{"compound": "bare Mo(110)", "system": "surface Mo atom (bonded to 10 Mo, and to Cl and Ti of the adsorbate; 0.1 Å above the adsorbate-free surface's top heavy atom; one of 2 alike) beside the adsorbed product of the step TiCl2* → TiCl* + Cl* (earlier: TiCl4 dissociates at its bond to Cl, then the fragment gives Cl to the face), coverage 0.89 per nm²", "method": "PBEsol ΔSCF on r2SCAN+rVV10 geometries", "remark": "its lab check passed, but had no case like this; the product may have lower forms", "Mo 3d5/2 BE (vs. EF, one-point calibration to experiment) [eV]": 227.77, "ΔBE(Mo 3d5/2) vs. the substrate peak [eV]": -0.13}
{"compound": "gas-phase reaction Zr(OMe)4(py) → Zr(OMe)4 + pyridine", "system": "py: pyridine", "method": "a collision-limit estimate on r2SCAN-D4//PBE0-D3(BJ)", "remark": "not checked against measurements", "upper bound on log10(k∞/s⁻¹) at 200 °C": 11.4, "upper bound on log10(k∞/s⁻¹) at 300 °C": 12.5}
{"compound": "H_O (one H on an O site) in amorphous In-Ga-Zn oxide with In:Ga:Zn = 1:3:2", "system": "averaged over sites", "method": "DD-PBE0", "remark": "a learned potential made the glass; not checked against measurements; leaves out levels buried in the valence band, so may be too shallow; some of its traps are shallow in r2SCAN, and may ionise in a larger cell", "ε_def − E_CBM (occupied Kohn-Sham level), q = -1 [eV]": -2.22}
{"compound": "hydroxylated monoclinic HfO2(-111), with 2.3 terminal OH and 2.3 bridging OH per nm²", "system": "reaction O-H* + HfI4 → O-HfI3* + HI (first ligand exchange), 1.31 nm² cell", "method": "ωB97M-V//r2SCAN+rVV10", "remark": "r2SCAN+rVV10 missed its lab check on barriers; a higher saddle may lie on the way; a lower path may exist; other bonds change too", "Ea from the adsorbed state [eV]": 1.40, "effective energy barrier including the desorption step (largest climb from any state to any later state) [eV]": 1.44}
{"compound": "Ge-doped GaN (P63mc, 6.25% of N sites substituted, 2.7×10²¹ cm⁻³)", "system": "periodically repeated neutral dopants, lattice constants fixed at the undoped r2SCAN values, no SOC", "method": "LAK on r2SCAN geometries", "remark": "not checked against measurements; the valence band edge is ill-defined", "calculated mean energy of the lowest majority-spin impurity band in the gap (above the valence band edge) [eV]": 0.16, "calculated bottom of the lowest majority-spin impurity band in the gap (above the valence band edge) [eV]": -0.48, "calculated top of the lowest majority-spin impurity band in the gap (above the valence band edge) [eV]": 0.69, "occupancy f of the lowest majority-spin impurity band (IB) in the gap [%]": 100, "share on Ge of the lowest majority-spin impurity band in the gap [%]": 29, "share on Ge's neighbors of the lowest majority-spin impurity band in the gap [%]": 30}
{"compound": "Li2AuBi", "space_group": "F-43m, No. 216", "system": "after r2SCAN structural relaxation", "method": "LAK + Boltzmann transport with a constant mean free path", "remark": "the same calculation in r2SCAN missed its lab check; the lattice has imaginary phonons at 295 K in one or more functionals", "Hall carrier concentration nH at 295 K (from the magnitude of the mean RH) [×10²² cm⁻³]": 0.730, "μH(295 K) per nm of mean free path [cm²/(V s)]": 2.13}
{"compound": "asymmetric 61.9° grain boundary (1 -5 5)/(-7 -1 1) (Σ17) in fcc Cu", "method": "LAK + Landauer transport", "remark": "the same calculation in r2SCAN missed its lab check", "ASR (area-specific resistance) [fΩ m²]": 0.148, "mean reflection coefficient for electrons arriving from the (1 -5 5) grain [%]": 15.8, "mean reflection coefficient for electrons arriving from the (-7 -1 1) grain [%]": 13.0, "Landauer conductance per unit cross-sectional area [×10¹⁵ S/m²]": 0.9740}
{"compound": "CH3CH(CH2)NC(CH3)NCH(CH3)CH3 on the Al/Ni-terminated (110) surface of NiAl", "method": "rev-vdW-DF2", "total net Bader charge summed over the adsorbate atoms [e]": -1.53, "adsorption-induced work function shift Δφ for a surface area of 1.64 nm² per adsorbate [eV]": -0.92, "ω_max of the adsorbate (harmonic) [1/cm]": 3133}
{"compound": "the gas-phase dissociation GaMe3(NHMe2) → GaMe2(NHMe2) + CH3", "method": "ωB97M-V//ωB97X-D3(BJ)", "remark": "not checked against measurements", "bond dissociation energy D_0 [eV]": 3.38}
{"compound": "gas-phase reaction NiCp2 + H2O → NiCp(OH) + CpH", "method": "ωB97M(2)//PBE0-D3(BJ)", "remark": "not checked against measurements; the barrier from the reactants' complex may be much higher", "ΔH‡ (298 K), one step, relative to separated reactants [kJ/mol]": 137.1}
{"compound": "gas-phase dissociative electron attachment e⁻ + P(iPr)Cl2 → P(iPr)Cl + Cl⁻", "method": "CCSD(T)//ωB97X-D3(BJ)", "remark": "not checked against measurements", "reaction threshold energy from thermochemistry at 0 K [eV]": -0.09}
{"compound": "a-InGaZnO4 (cooling rate 270 K/ps)", "system": "metal with a share of the trapped electrons at an O vacancy holding one H (charge -1; with two electrons trapped on metals)", "method": "r2SCAN ΔSCF", "remark": "not checked against measurements; a learned potential made the glass; without the cell's charged background, about 0.2 eV higher per unit of positive charge; most sites may ionize in a larger cell; some sites include a lasting rearrangement of the glass; most sites are probably less stable than at charge +1", "average Ga 2p binding energy shift for 4 sites occupied by Ga, with respect to the Ga average in the defect-free film [eV]": -0.75, "minimum Ga 2p core-level binding-energy shift over 4 Ga sites (relative to the Ga mean in the defect-free film) [eV]": -0.95, "highest gallium 2p binding-energy shift among the 4 sites occupied by gallium, with that element's mean in the defect-free film taken as zero [eV]": -0.64}